DFT results

At the PBEsol ΔSCF on r2SCAN+rVV10 geometries level, an O atom (in a molecule with no bond to the surface; bonded to S; one of 2 alike) of intact adsorbed MeSO3H on amorphous SiO2 with 4.1 Si-CH3 per nm² (coverage 0.69 per nm²) (remark: its lab check passed, but had no case like this; one small patch, and a learned potential made the glass) shows a binding energy E_b of the oxygen 1s level with respect to the vacuum level of the surface without adsorbates (calibrated to one measured line) of 536.81 eV and an O 1s binding energy shift relative to the substrate peak of -0.50 eV.